First-principles data

Crystal	Symmetry	System	Theory	Remark	Result
wurtzite GaN with 4.17% Yb on the cation sublattice	-	zero pressure, one Ga46Yb2N48 SQS	DFT-LDA	not checked against measurements	lattice constant a 3.174 Å; lattice constant c 5.160 Å
rhombohedral Ni3C	-	-	r²SCAN	-	lattice constant a (hexagonal axes) 4.551 Å; lattice constant c (hexagonal axes) 12.833 Å
AlN (wurtzite), Ca content 25% and Si content 25% of cation sites	-	zero pressure, one Al24Ca12Si12N48 SQS	GGA-PBEsol	not checked against measurements	lattice constant a 3.244 Å; lattice constant c 5.073 Å
perovskite SrTiO3 with 3 Ba for Sr in 4 formula units	-	lowest arrangement found, (111) film at +2% biaxial strain, space group Pm, pseudocubic axes a ≤ b ≤ c	GGA-PBEsol	not checked against measurements; for one orientation of the dopants	lattice constant a 3.998 Å; lattice constant b 4.015 Å; lattice constant c 4.015 Å; volume per formula unit 64.43 Å³; mean bond angle at the anions that join octahedra 170.8 degrees; largest deviation of a cell angle from 90° 1.1 degrees
AlN:Dy (8.33 cat%), layered hexagonal structure with the layers fixed flat	-	zero pressure, one Al44Dy4N48 SQS	r²SCAN	not checked against measurements	lattice constant a 3.352 Å; lattice constant c 4.257 Å
GaN (wurtzite), Ca content 8.33% and Si content 8.33% of cation sites	-	(0001) film, -2% biaxial strain, one Ga40Ca4Si4N48 SQS	r²SCAN	not checked against measurements	lattice constant a 3.144 Å; lattice constant c 5.284 Å
polar orthorhombic (Pca21) HfO2 with Ca on 3.12% of the cation sites and Nb on 6.25% of the cation sites	-	stress-free, one quasi-random Hf29Nb2CaO64 cell	DFT-LDA	not checked against measurements	lattice constant a 5.184 Å; lattice constant b 4.976 Å; lattice constant c 4.999 Å
Pd2Tl	Pnma	axes b < a < c	r²SCAN	-	lattice constant a 5.817 Å; lattice constant b 4.230 Å; lattice constant c 8.472 Å
zinc blende Al0.83Sc0.17N with Gd on 2.08% of the cation sites	-	stress-free, one quasi-random Al39Sc8GdN48 cell	r²SCAN	not checked against measurements	lattice constant a 4.474 Å
polar orthorhombic (Pca21) Hf0.5Zr0.5O2 with Ce on 6.25% of the cation sites	-	(111) film at 0% biaxial strain, one quasi-random Hf15Zr15Ce2O64 cell	DFT-LDA	not checked against measurements	lattice constant a 5.209 Å; lattice constant b 5.031 Å; lattice constant c 5.047 Å
zinc blende ZnO doped with 25% Ca on the cation sites	-	zero pressure, one Zn36Ca12O48 SQS	r²SCAN	not checked against measurements	lattice constant a 4.698 Å
wurtzite Al0.67Sc0.33N with Y on 4.17% of the cation sites	-	stress-free, one quasi-random Al30Sc16Y2N48 cell	GGA-PBEsol	not checked against measurements	lattice constant a 3.303 Å; lattice constant c 4.973 Å
Li2PdH2	I4/mmm	-	r²SCAN	-	lattice constant a 3.089 Å; lattice constant c 10.268 Å
perovskite LaLuO3	-	(001) film at -1% biaxial strain, space group P21/m, pseudocubic axes a ≤ b	DFT-LDA	not checked against measurements	lattice constant a 4.063 Å; lattice constant b 4.063 Å; lattice constant c 4.142 Å; volume per formula unit 68.36 Å³; mean bond angle at the anions that join octahedra 142.5 degrees; largest deviation of a cell angle from 90° 1.7 degrees
polar orthorhombic ZrO2 (space group Pca2_1) with 12.5% of the cations replaced by Gd and 12.5% by Ta	-	zero pressure, one Zr24Gd4Ta4O64 SQS	GGA-PBEsol	not checked against measurements	lattice constant a 5.274 Å; lattice constant b 5.077 Å; lattice constant c 5.099 Å
HfCuGe2	P4/nmm, #129	-	r²SCAN	-	lattice constant a 3.767 Å; lattice constant c 9.090 Å
anatase TiO2 supercell of 8 formula units with 2 Ti replaced by Dy and 1 O vacancy	-	most stable configuration found, fully relaxed cell, P1 symmetry, ideal anatase axes with a ≤ b	GGA-PBEsol	not checked against measurements; the anatase cell is probably only metastable; the anatase cell is partly reconstructed	lattice constant a 3.644 Å; lattice constant b 3.850 Å; lattice constant c 10.527 Å; volume per formula unit 36.70 Å³; largest deviation of a cell angle from 90° 5.5 degrees
rutile-phase TiO2 with 3 substitutional Si on the Ti sublattice per 8-formula-unit supercell	-	one quasi-random cell, stress-free, space group C2/m, the ideal rutile cell's axes a ≤ b	DFT-LDA	not checked against measurements; functionals give different space groups	lattice constant a 4.407 Å; lattice constant b 4.407 Å; lattice constant c 2.841 Å; volume per formula unit 27.59 Å³; largest deviation of a cell angle from 90° 0.1 degrees
rock-salt AlN co-doped with 33.3 at.% Zn and 16.7 at.% Ta (cation basis)	-	zero pressure, one Al24Zn16Ta8N48 SQS	r²SCAN	not checked against measurements	lattice constant a 4.227 Å
GaN (wurtzite), Ca content 16.7% and Ti content 16.7% of cation sites	-	(0001) film, +2% biaxial strain, one Ga32Ca8Ti8N48 SQS	r²SCAN	not checked against measurements	lattice constant a 3.373 Å; lattice constant c 5.166 Å
Al-doped rutile TiO2 with 2 Al replacing Ti and 1 O vacancy per 24 formula units	-	lowest-energy configuration found, relaxed to zero stress, space group Cm, parent rutile axes with a ≤ b	GGA-PBEsol	not checked against measurements	lattice constant a 4.582 Å; lattice constant b 4.582 Å; lattice constant c 2.939 Å; volume per formula unit 30.85 Å³; largest deviation of a cell angle from 90° 0.7 degrees
anatase TiO2 with 2 Ca for Ti and 2 O vacancies in 8 formula units	-	lowest arrangement found, stress-free, space group P-1, the ideal anatase cell's axes a ≤ b	DFT-LDA	not checked against measurements; the anatase cell is probably only metastable; the anatase cell is partly reconstructed	lattice constant a 3.588 Å; lattice constant b 3.956 Å; lattice constant c 10.471 Å; volume per formula unit 37.11 Å³; largest deviation of a cell angle from 90° 2.1 degrees
layered hexagonal AlN (layers constrained to be planar) co-doped with 2.08% Be on the cation sublattice and 2.08% O on the anion sublattice	-	zero pressure, one Al47BeN47O SQS	GGA-PBEsol	not checked against measurements	lattice constant a 3.297 Å; lattice constant c 4.136 Å
wurtzite ZnO with Mg on 50% of the cation sites	-	(0001) film at -2% biaxial strain, one quasi-random Zn24Mg24O48 cell	DFT-LDA	not checked against measurements	lattice constant a 3.151 Å; lattice constant c 5.203 Å
ZnO (wurtzite), Mg content 25% of all cation sites, Mg in alternate (0001) layers only	-	fully relaxed Zn36Mg12O48 supercell	GGA-PBEsol	not checked against measurements	lattice constant a 3.243 Å; lattice constant c 5.180 Å
rutile-type TiO2–SiO2 superlattice with (110) interfaces	-	3 and 1 cation planes in turn, stress-free, space group Pmma, the ideal rutile cell's axes a ≤ b	r2SCAN+rVV10	not checked against measurements; functionals give different space groups	lattice constant a 4.529 Å; lattice constant b 4.529 Å; lattice constant c 2.864 Å; volume per formula unit 29.38 Å³; largest deviation of a cell angle from 90° 0.6 degrees
AlN:B (4.17 cat%), layered hexagonal structure with the layers fixed flat	-	wz (0001) in-plane lattice, ε∥ = +3%, 1 SQS, Al46B2N48	DFT-LDA	not checked against measurements	lattice constant a 3.159 Å; lattice constant c 4.267 Å
layered hexagonal (held flat) Al0.67Sc0.33N with Mg on 18.8% of the cation sites and compensating vacancies on 6.25% of the N sites	-	stress-free, one quasi-random Al23Sc16Mg9N45 cell	DFT-LDA	not checked against measurements	lattice constant a 3.485 Å; lattice constant c 4.236 Å
zinc blende AlN with Sc on 37.5% of the cation sites	-	stress-free, one quasi-random Al30Sc18N48 cell	DFT-LDA	-	lattice constant a 4.515 Å
Pca2_1 HfO2:(Y,Ti) with 12.5% Y and 6.25% Ti on the cation sublattice and 3.12% charge-compensating V_O on the O sublattice	-	zero pressure, one Hf26Y4Ti2O62 SQS	GGA-PBEsol	not checked against measurements; the polar phase is strongly distorted	lattice constant a 5.197 Å; lattice constant b 5.066 Å; lattice constant c 5.077 Å
rocksalt-structured Al0.67Sc0.33N with substitutional Ti (18.8% of cation sites) and charge-compensating cation vacancies (6.25% of cation sites)	-	zero pressure, one Al20Sc16Ti9N48 SQS	DFT-LDA	not checked against measurements	lattice constant a 4.212 Å
180° polarization domain wall on (10-10) in wurtzite-structure Al0.500Mg0.250Si0.250N	-	zigzag IDB*, single disorder realization, 216 sites	r2SCAN+rVV10	-	lattice constant a (of a single domain) 3.118 Å; lattice constant c (of a single domain) 4.994 Å